A (100) surface slab of Hf$_{4}$Se (thickness of about 8 Å, with substitution of the outermost Hf by Sn) was studied in LDA, where its DOS near E$_{F}$ (about ±0.2 eV) equals 0.983 states/eV per atom. ordered Sr$_{0.5}$Ca$_{0.5}$AuSn(11$\bar{2}$0) (P$\bar{3}$m1) (slab thickness = 4.8 Å) was studied in LDA, where its DOS near E$_{F}$ (about ±0.2 eV) equals 0.465 states/eV per atom. Within PBEsol, Hf$_{6}$CuAs$_{2}$(10$\bar{1}$0) (P$\bar{6}$2m) (slab thickness = 6.3 Å) is found to have a DOS near E$_{F}$ (about ±0.2 eV) of 1.270 states/eV per atom. CaCuZnAl(11$\bar{2}$0) (R3m) (slab thickness = 8.5 Å) was studied in MS-PBEl, where its DOS near E$_{F}$ (about ±0.2 eV) equals 0.472 states/eV per atom. Within PBEsol, Y$_{3}$AgAl$_{3}$Ge$_{2}$(10$\bar{1}$0) (P$\bar{6}$2m) (slab thickness = 18.1 Å) is found to have a DOS near E$_{F}$ (about ±0.2 eV) of 0.459 states/eV per atom. The (100) surface of MoIr4Cu3Al4 (C2) (8.1 Å film) was studied in PBEsol, where its DOS near E$_{F}$ (about ±0.2 eV) equals 0.577 states/eV per atom. A (110) surface slab of ScZr$_{4}$N$_{5}$ (~10 Å thick ({210} of the parent cubic lattice), outermost N replaced by C) was studied in r²SCAN, where its DOS near E$_{F}$ (about ±0.2 eV) equals 0.272 states/eV per atom. Sc$_{3}$RhAu$_{2}$(110) (P4/mmm) (slab thickness = 9.3 Å) was studied in r²SCAN (remark: doubtful), where its DOS near E$_{F}$ (about ±0.2 eV) equals 0.639 states/eV per atom. A two-dimensional (2D) nanosheet of NbMo$_{4}$SSe$_{9}$ (Cm) (layer number N = 1) was studied in HSE12s, where its DOS near E$_{F}$ (about ±0.2 eV) equals 0.360 states/eV per atom. Pt$_{2}$PdIn$_{4}$(10$\bar{1}$1) (R$\bar{3}$m) (slab thickness = 7.2 Å) was studied in HISS (remark: doubtful: the k-mesh, or the interpolation on it, may be too coarse), where its DOS near E$_{F}$ (about ±0.2 eV) equals 0.357 states/eV per atom. Within HSE06, Co$_{2}$ZnSi(110) (P4/mmm) (slab thickness = 7.6 Å) is found to have a DOS near E$_{F}$ (about ±0.2 eV) of 0.340 states/eV per atom. ordered Ga$_{0.4}$Al$_{0.6}$(10$\bar{1}$1) (R$\bar{3}$m) (slab thickness = 10.0 Å) was studied in HISS, where its DOS near E$_{F}$ (about ±0.2 eV) equals 0.341 states/eV per atom. Within r²SCAN, IrCo2Al4 (R-3m) is found to have a DOS near E$_{F}$ (about ±0.2 eV) of 0.584 states/eV per atom. Within LDA, the (010) surface of WAlO4 (Cmmm) (13.3 Å film) is found to have a DOS near E$_{F}$ (about ±0.2 eV) of 0.360 states/eV per atom. CoPd$_{2}$Al$_{3}$(101) (P4/mmm) (slab thickness = 11.1 Å) was studied in r²SCAN, where its DOS near E$_{F}$ (about ±0.2 eV) equals 0.456 states/eV per atom, its spin polarization around the Fermi energy equals -8.95 % and its maximum atom-resolved spin moment equals 0.853 Bohr magnetons. Within LDA, Ta$_{3}$AsP$_{2}$(11$\bar{2}$0) (P$\bar{6}$m2) (slab thickness = 9.9 Å) is found to have a DOS near E$_{F}$ (about ±0.2 eV) of 0.474 states/eV per atom. A two-dimensional (2D) nanosheet of ordered HfS$_{0.5}$Te$_{1.5}$ (C2/m) (layer number N = 1) was studied in r²SCAN+SOC, where its DOS near E$_{F}$ (about ±0.2 eV) equals 0.172 states/eV per atom. Mg$_{2}$RuIn(0001) (P6$_{3}$/mmc) (slab thickness = 16.7 Å) was studied in HSE06, where its DOS near E$_{F}$ (about ±0.2 eV) equals 0.451 states/eV per atom. Within HSE06, the (110) surface of Ta3Ru (Fm-3m) (9.0 Å film) is found to have a DOS near E$_{F}$ (about ±0.2 eV) of 0.677 states/eV per atom. MgZr3Pt2PdAl2 (Amm2) was studied in HSE06, where its DOS near E$_{F}$ (about ±0.2 eV) equals 0.390 states/eV per atom. Within PBEsol, TiVAs (P4/nmm) is found to have a DOS near E$_{F}$ (about ±0.2 eV) of 0.800 states/eV per atom. A two-dimensional (2D) nanosheet of Ni$_{5}$AlSe$_{2}$ (I4/mmm) (N = 3 layers) was studied in rVV10, where its DOS near E$_{F}$ (about ±0.2 eV) equals 0.531 states/eV per atom. Within r²SCAN, Sc$_{3}$Pd$_{2}$(110) (P4/mmm) (slab thickness = 4.6 Å) is found to have a DOS near E$_{F}$ (about ±0.2 eV) of 1.050 states/eV per atom. The (11-20) surface of TaNiGa (P-6m2) (8.2 Å film) was studied in PBEsol, where its DOS near E$_{F}$ (about ±0.2 eV) equals 0.909 states/eV per atom.